Simulation summary

According to rev-vdW-DF2//r2SCAN+rVV10, the reaction O-H* + SiMe2Cl2 → O-SiMe2Cl* + HCl (first ligand exchange) on (101) face of α-cristobalite (SiO2) bearing 4.9 single silanols (≡Si–OH) per square nanometre (cell area 1.63 nm²) (remark: not checked against measurements) has an adsorption energy prior to reaction (negative values indicate binding) of -0.50 eV, an energy of reaction ΔEr (reactants and products both separated) of -0.29 eV, a ΔE from infinitely separated reactants to infinitely separated products for the best of the sites tested of -0.46 eV, a net energy change for adsorption plus surface reaction, starting from separated reactants and excluding product desorption of -0.51 eV and a gaseous product desorption energy of 0.22 eV.